Simulation summary

Calculations on SrCaGe (Pnma) with r2SCAN with independent particles and HSE06's gap, where absorption reaches 1 per μm yield an E(α = 1 μm⁻¹) of 0.91 eV.